DFT results

[optB86b-vdW] ZrSSe (Se-Zr-S from the top) on ZrSe2 halfway between AbC AcB and AbC BaC stacking, stacking listed bottom to top, anions in uppercase, layers strained to a common in-plane lattice constant (remark: not checked against measurements; sensitive to the choice of valence shells): energy measured from that of the AbC AcB stacking sequence = 11.90 meV per unit cell, interlayer gap Δz between the interfacial atomic planes = 3.118 angstrom
[LDA] a bilayer of ZrSSe (Se-Zr-S from the bottom) on ZrS2 midway between AbC AcB and AbC BaC stacking, sites lettered from the bottom, anions in capitals, strained to a common lattice (remark: not checked against measurements): energy measured from that of the AbC AcB stacking sequence = 13.71 meV per unit cell, interlayer gap Δz between the interfacial atomic planes = 2.974 angstrom, Δφ (electrostatic potential in vacuum, above minus below) = 67.1 mV
[rev-vdW-DF2] antiparallel bilayer CdI2 halfway between the AbC AcB and AbC BaC stackings, site letters run upward through the stack, cations lowercase and anions uppercase (remark: not checked against measurements; sensitive to the choice of valence shells): energy measured from that of the AbC AcB stacking sequence = 17.44 meV per unit cell, interlayer gap Δz between the interfacial atomic planes = 3.553 angstrom
[HSE06-D3(BJ) on r²SCAN+rVV10 geometries] antiparallel bilayer of CdI2-type ZnBr2 on ZrSe2 in AbC CbA stacking, stacking listed bottom to top, anions in uppercase, layers strained to a common in-plane lattice constant (remark: not checked against measurements; sensitive to the layer spacing, which this method didn't relax): energy measured from that of the AbC AcB stacking sequence = 95.82 meV per unit cell